Simulation summary

Task: estimate the DFT-PBEsol result for neutral Hf on the Y site (site 2 of 2) in ordered YHf₀.₅Zr₀.₅N₂ (P2/m, No. 10) (32-atom cell, chemical potentials of the pure elements).
Answer: formation energy 0.52 eV

Q: What does DFT-r2SCAN give for a neutral native Al interstitial in BaAuAl₆ (P4/mmm, No. 123) (32-atom cell, chemical potentials of the pure elements)?
A: The formation energy is 1.32 eV.

Q: What does DFT-HSE06 give for a neutral Ga-on-Zn antisite (next to 2 Ga and 1 Zn) in Ba3Zn4Ga2 (C2/m) (27-atom cell, from the pure elements) (remark: doubtful: it includes the strain energy of another functional's geometry)?
A: The formation energy is -0.60 eV.

Q: What does r2SCAN+rVV10 give for neutral N at an interstitial site in HfPd₉Bi₂ (P4/mmm, No. 123) (24-atom cell, chemical potentials of the pure elements) (remark: doubtful: it includes the strain energy of another functional's geometry)?
A: The formation energy is 0.89 eV.

Task: estimate the DFT-r2SCAN result for neutral Au on the Rh site (site 1 of 2) in Y₄Rh₃Au (P4/mmm, No. 123) (32-atom cell, chemical potentials of the pure elements).
Answer: formation energy 0.02 eV

Q: What does DFT-PBEsol give for a neutral native Se interstitial in thallium arsenic selenide (Tl₃AsSe₃) (R3m, No. 160) (28-atom cell, chemical potentials of the pure elements)?
A: The formation energy is 0.50 eV.

Q: What does DFT-PBEsol give for a neutral Al-on-Ti antisite (site 1 of 2) in Ti6CuAl (P-6m2) (24-atom cell, from the pure elements)?
A: The formation energy is -0.44 eV.

Task: estimate the vdW-DF3-opt1 result for a neutral Si vacancy (site 3 of 7) in GeSi₁₃ (P1, No. 1) (42-atom host supercell, Ge-rich regime) (remark: doubtful: it includes the strain energy of another functional's geometry).
Answer: formation energy 3.29 eV

Q: What does MACE-MPA-0 (machine-learned potential) give for a neutral Pt vacancy (site 3 of 3) in ordered YPt₂In₀.₅Ga₁.₅ (P4̄m2, No. 115) (30-atom cell, chemical potentials of the pure elements)?
A: The formation energy is 1.87 eV.

Q: What does r2SCAN+SOC give for a neutral Zr vacancy in Zr₃InB (Pm3̄m, No. 221) (35-atom cell, chemical potentials of the pure elements) (remark: doubtful: it includes the strain energy of another functional's geometry)?
A: The formation energy is 3.37 eV.

Task: estimate the DFT-r2SCAN result for a neutral Ni vacancy (site 1 of 2) in CoNi₂CuAl₄ (P4mm, No. 99) (32-atom cell, chemical potentials of the pure elements) (remark: doubtful).
Answer: formation energy 1.30 eV

Task: estimate the DFT-HSE06 result for a neutral vanadium vacancy in VW₂Si₆ (C222, No. 21) (36-atom cell, chemical potentials of the pure elements) (remark: doubtful: it includes the strain energy of another functional's geometry).
Answer: formation energy 3.38 eV

Q: What does MACE-MPA-0 (machine-learned potential) give for a neutral Bi vacancy in TmBi₂O₄Cl (P4/mmm, No. 123) (32-atom cell, chemical potentials of the pure elements)?
A: The formation energy is 5.57 eV.

Task: estimate the SOGGA result for a neutral S vacancy (next to 3 Sn) in TaSn3S4Se4 (P2/m) (24-atom cell, from the pure elements) (remark: doubtful: it includes the strain energy of another functional's geometry).
Answer: formation energy 1.69 eV

Q: What does PET-OMat-S (machine-learned potential) give for neutral Ni on the Rh site in Nb₆RhNi (Pm3̄, No. 200) (32-atom cell, chemical potentials of the pure elements)?
A: The formation energy is 0.83 eV.

Task: estimate the PET-OMAD-S (machine-learned potential) result for a neutral Pd vacancy in RuPt₄Pd (P4/mmm, No. 123) (54-atom cell, chemical potentials of the pure elements).
Answer: formation energy 1.31 eV

Q: What does rVV10 give for a neutral Ti-on-I antisite in TiS2I2 (C2/m) (30-atom cell, from the pure elements) (remark: doubtful)?
A: The formation energy is 1.97 eV.

Q: What does r2SCAN+D3(BJ)-ATM give for neutral O at an interstitial site in Rh₂CuAgAl₈ (P1̄, No. 2) (24-atom cell, chemical potentials of the pure elements) (remark: doubtful: it includes the strain energy of another functional's geometry)?
A: The formation energy is -3.12 eV.

Q: What does DFT-r2SCAN give for a neutral Ba vacancy in barium metatitanate (BaTiO₃) (Pm, No. 6) (30-atom cell, chemical potentials of the pure elements)?
A: The formation energy is 9.91 eV.

Task: estimate the r2SCAN+SOC result for a neutral Ag vacancy in Rh2AgGa2 (P4/mbm) (30-atom cell, from the pure elements) (remark: doubtful: it includes the strain energy of another functional's geometry).
Answer: formation energy 0.33 eV

Q: What does DFT-PBEsol give for a neutral In vacancy (10-fold site) in In₁₀Sn₄Bi (I4/m, No. 87) (30-atom cell, chemical potentials of the pure elements) (remark: doubtful)?
A: The formation energy is 0.08 eV.

Q: What does DFT-PBEsol give for a neutral Hg vacancy (site 2 of 2) in HgZn₂S₃ (R3, No. 146) (24-atom cell, chemical potentials of the pure elements)?
A: The formation energy is 2.66 eV.

Q: What does DFT-r2SCAN give for a neutral Ru vacancy in Mo₂RuNiSi₂ (R3m, No. 160) (24-atom cell, chemical potentials of the pure elements)?
A: The formation energy is 1.39 eV.

Task: estimate the DFT-PBEsol result for a neutral Al-on-Fe antisite (site 2 of 4) in Ti3Fe8Al (P3m1) (36-atom cell, from the pure elements) (remark: doubtful).
Answer: formation energy 0.09 eV